Calculated properties

Calculations on Mg₂Al₃Sn (#166) with r²SCAN yield a N_3p(EF) of Al in states/(eV·Al atom) of 0.30, a N_5s(EF) of Sn in states/(eV·Sn atom) of 0.068 and a N_5p(EF) of Sn in states/(eV·Sn atom) of 0.38.
Calculations on YCo2In5 (Immm) with r²SCAN yield a N_4d(EF) of Y in states/(eV·Y atom) of 0.33, a N_3d(EF) of Co in states/(eV·Co atom) of 0.87, a N_5s(EF) of In in states/(eV·In atom) of 0.040 and a N_5p(EF) of In in states/(eV·In atom) of 0.26.
With r²SCAN, we obtain for Cr₅S₄ (#87) a N_3d(EF) of Cr in states/(eV·Cr atom) of 0.72 and a N_3p(EF) of S in states/(eV·S atom) of 0.27.
Calculations on YPdAuSi₂ (#119) with r²SCAN yield a N_4d(EF) of Y in states/(eV·Y atom) of 0.46, a N_4d(EF) of Pd in states/(eV·Pd atom) of 0.21, a N_5d(EF) of Au in states/(eV·Au atom) of 0.098 and a N_3p(EF) of Si in states/(eV·Si atom) of 0.24.
Calculations on Ca2La2In2N (I41/amd) with r²SCAN yield a N_3d(EF) of Ca in states/(eV·Ca atom) of 0.25, a N_5d(EF) of La in states/(eV·La atom) of 0.77, a N_4f(EF) of La in states/(eV·La atom) of 0.075, a N_5s(EF) of In in states/(eV·In atom) of 0.039, a N_5p(EF) of In in states/(eV·In atom) of 0.21 and a N_2p(EF) of N in states/(eV·N atom) of 0.034.
Calculations on Ru₂AlGe (#51) with r²SCAN yield a N_4d(EF) of Ru in states/(eV·Ru atom) of 0.79, a N_3p(EF) of Al in states/(eV·Al atom) of 0.11, a N_4s(EF) of Ge in states/(eV·Ge atom) of 0.055 and a N_4p(EF) of Ge in states/(eV·Ge atom) of 0.11.
Calculations on Lu₅Sn₃ (#193) with r²SCAN yield a N_5d(EF) of Lu in states/(eV·Lu atom) of 0.69, a N_4f(EF) of Lu in states/(eV·Lu atom) of 0.001, a N_5s(EF) of Sn in states/(eV·Sn atom) of 0.009 and a N_5p(EF) of Sn in states/(eV·Sn atom) of 0.084.
With r2SCAN+rVV10, we obtain for La₅As₄Te (#71) a N_5d(EF) of La in states/(eV·La atom) of 0.36, a N_4f(EF) of La in states/(eV·La atom) of 0.043, a N_4s(EF) of As in states/(eV·As atom) of 0.001, a N_4p(EF) of As in states/(eV·As atom) of 0.055, a N_5s(EF) of Te in states/(eV·Te atom) of 0.001 and a N_5p(EF) of Te in states/(eV·Te atom) of 0.036.
Calculations on Sc₃Se₄ (#65) with r²SCAN yield a N_3d(EF) of Sc in states/(eV·Sc atom) of 0.59 and a N_4p(EF) of Se in states/(eV·Se atom) of 0.042.
With r²SCAN, we obtain for La₂Ni₃AuSb₄ (#115) a N_5d(EF) of La in states/(eV·La atom) of 0.27, a N_4f(EF) of La in states/(eV·La atom) of 0.10, a N_3d(EF) of Ni in states/(eV·Ni atom) of 0.45, a N_5d(EF) of Au in states/(eV·Au atom) of 0.075, a N_5s(EF) of Sb in states/(eV·Sb atom) of 0.027 and a N_5p(EF) of Sb in states/(eV·Sb atom) of 0.24.
Calculations on Sr₂GaGe (#38) with r²SCAN yield a N_4d(EF) of Sr in states/(eV·Sr atom) of 0.31, a N_4s(EF) of Ga in states/(eV·Ga atom) of 0.009, a N_4p(EF) of Ga in states/(eV·Ga atom) of 0.49, a N_4s(EF) of Ge in states/(eV·Ge atom) of 0.002 and a N_4p(EF) of Ge in states/(eV·Ge atom) of 0.17.
With r²SCAN, we obtain for Fe₃Ge₄ (#12) a N_3d(EF) of Fe in states/(eV·Fe atom) of 0.58, a N_4s(EF) of Ge in states/(eV·Ge atom) of 0.020 and a N_4p(EF) of Ge in states/(eV·Ge atom) of 0.16.
With r²SCAN, we obtain for NiPdGa (#62) a N_3d(EF) of Ni in states/(eV·Ni atom) of 0.73, a N_4d(EF) of Pd in states/(eV·Pd atom) of 0.28, a N_4s(EF) of Ga in states/(eV·Ga atom) of 0.064 and a N_4p(EF) of Ga in states/(eV·Ga atom) of 0.33.
Calculations on CaCu₈In₃ (#160) with r²SCAN yield a N_3d(EF) of Ca in states/(eV·Ca atom) of 0.53, a N_3d(EF) of Cu in states/(eV·Cu atom) of 0.15, a N_5s(EF) of In in states/(eV·In atom) of 0.066 and a N_5p(EF) of In in states/(eV·In atom) of 0.81.
With r²SCAN, we obtain for RhPt₃ (#221) a N_4d(EF) of Rh in states/(eV·Rh atom) of 1.84 and a N_5d(EF) of Pt in states/(eV·Pt atom) of 1.17.
Calculations on KThPt₂Sb₂ (#164) with r2SCAN+rVV10 yield a N_6d(EF) of Th in states/(eV·Th atom) of 0.32, a N_5f(EF) of Th in states/(eV·Th atom) of 0.15, a N_5d(EF) of Pt in states/(eV·Pt atom) of 0.18, a N_5s(EF) of Sb in states/(eV·Sb atom) of 0.010 and a N_5p(EF) of Sb in states/(eV·Sb atom) of 0.37.